{"compound": "InAl₂NP₂", "space_group": "P3m1", "method": "GGA-PBEsol", "DOS near EF (about ±0.4 eV) [states/eV per atom]": 0.089}
{"compound": "LuV4Cu3O12", "space_group": "Im-3", "method": "r2SCAN meta-GGA", "DOS near EF (about ±0.4 eV) [states/eV per atom]": 0.340, "degree of spin polarisation around EF [%]": 98.65, "shear modulus (VRH average) [GPa]": 112.8, "Hill Young's modulus EH [GPa]": 292.9, "single-crystal elastic constant C11 [GPa]": 417.2, "single-crystal elastic constant C12 [GPa]": 154.7}
{"compound": "Sn₅Si₂C₇", "space_group": "R3m", "method": "TM", "DOS near EF (about ±0.4 eV) [states/eV per atom]": 0.251}
{"compound": "Zr₂SnTiTe₈", "space_group": "C2/m", "method": "rev-vdW-DF2", "DOS near EF (about ±0.4 eV) [states/eV per atom]": 0.488}